r²SCAN predicts that the (010) surface of orthorhombic LaPTe [Pnma] (4.0 Å slab) has a mean distance to the nearest neighbour of 2.677 Å, a distance between the film's outermost nuclei of 3.513 Å and a shortest distance between two atoms of 2.060 Å.
r²SCAN gives the (110) surface of tetragonal Ti3Fe2Ga [P4/mmm] (8.2 Å slab) a mean distance to the nearest neighbour of 2.488 Å, a distance between the film's outermost nuclei of 6.578 Å and a shortest distance between two atoms of 2.324 Å.